Computed values

Task: estimate the GGA-PBEsol result for the (110) surface of In2PBi (I-42d) (8.9 Å film).
Answer: ionization energy 4.66 eV